{"compound": "NbP2", "space_group": "C2/m", "method": "r²SCAN", "shortest P–neighbor distance in the first coordination shell [angstrom]": 2.199, "longest P bond length in the first coordination shell [angstrom]": 2.898}
{"compound": "Ga3AlPN3", "space_group": "Pm, No. 6", "method": "r²SCAN", "shortest P–neighbor distance in the first coordination shell [angstrom]": 2.210, "longest P bond length in the first coordination shell [angstrom]": 2.275}
{"compound": "ordered In0.25Ga0.75P0.5Sb0.5", "space_group": "Pm, No. 6", "method": "r²SCAN", "shortest P–neighbor distance in the first coordination shell [angstrom]": 2.389, "longest P bond length in the first coordination shell [angstrom]": 2.522}
{"compound": "Zn2Si2PAs3", "space_group": "C2", "method": "r²SCAN", "shortest P–neighbor distance in the first coordination shell [angstrom]": 2.272, "longest P bond length in the first coordination shell [angstrom]": 2.368}
{"compound": "MoP2", "space_group": "C2/m", "method": "r²SCAN", "shortest P–neighbor distance in the first coordination shell [angstrom]": 2.198, "longest P bond length in the first coordination shell [angstrom]": 2.735}
{"compound": "ordered GaP0.6As0.4", "space_group": "Cm, No. 8", "method": "GGA-PBEsol", "shortest P–neighbor distance in the first coordination shell [angstrom]": 2.350, "longest P bond length in the first coordination shell [angstrom]": 2.370}
{"compound": "BaP3", "space_group": "C2/m, No. 12", "method": "r²SCAN", "shortest P–neighbor distance in the first coordination shell [angstrom]": 2.179, "longest P bond length in the first coordination shell [angstrom]": 2.227}